{"compound": "trigonal Sn2W2SSe7", "space_group": "P3m1", "method": "r2SCAN+rVV10", "density of states within about 0.4 eV of the Fermi energy [states/eV per atom]": 0.165}
{"compound": "hexagonal TiSTe", "space_group": "P-6m2", "system": "at 1.5 GPa", "method": "DFT-r2SCAN", "density of states within about 0.2 eV of the Fermi energy [states/eV per atom]": 0.651, "spin polarisation near the Fermi level [%]": 28.87, "largest on-site spin moment [μB]": 0.153}
{"compound": "monoclinic NbBi2KO6", "space_group": "C2/m", "method": "r2SCAN+rVV10+SOC", "atomic volume [Å^3/atom]": 15.5}
{"compound": "trigonal PbGaIO6", "space_group": "P312", "system": "+1% biaxial strain in the (0001) plane", "method": "evGW0@r2SCAN", "theoretical lowest direct band-gap energy E_dir [eV]": 4.545}
{"compound": "tetragonal V2TiScP2", "space_group": "I4mm", "method": "OFR2", "E_form [eV/atom]": -1.09}
{"compound": "monoclinic NbAg2LiSeS3", "space_group": "Cm", "method": "DFT-PBEsol", "total (electronic + ionic) dielectric constant": 5.2}
{"compound": "CdLaSn", "space_group": "P63/mmc", "method": "DFT-HSE06", "single-crystal elastic constant C33 [GPa]": 62.62, "single-crystal elastic constant C44 [GPa]": 48.59, "Poisson's ratio from the Hill-averaged bulk and shear moduli": 0.244, "longitudinal sound velocity v_l (polycrystalline) [km/s]": 3.788, "transverse elastic wave velocity in the polycrystal [km/s]": 2.203, "Debye characteristic temperature from elastic data [K]": 240.4}
{"compound": "tetragonal AlGaCaTe4", "space_group": "P4/nbm", "method": "DFT-PBEsol", "remark": "doubtful", "total (electronic + ionic) dielectric constant": 15.4}